Simulation summary

Formula & Symmetry & System & Functional & Remark & Result \\
\hline
ScFeSi2 & Pbam & - & r²SCAN & - & bulk modulus K 124 GPa \\
K4Bi2Si2O7(CO3)2 & R-3m & (0001) surface, against: Si & HSE06, as a correction to r²SCAN+rVV10 & the crystal distorts in a learned potential & ionisation energy calculated with HSE06 5.67 eV; electron affinity χ calculated with HSE06 0.55 eV \\